Q: What does r²SCAN give for Y<sub>4</sub>SnPS<sub>2</sub> in P2/m?
A: The maximum ρλ over the transport axes is 25.6 ×10⁻¹⁶ Ω m².